Task: estimate the r²SCAN+rVV10 and r²SCAN result for ordered Cd₀.₅Zn₀.₅Se [P3m1, trigonal].
Answer: largest shear thickness coupling k2 2.7 %, largest clamped film e31f 0.29 C/m² and largest harvesting figure 1.0 GPa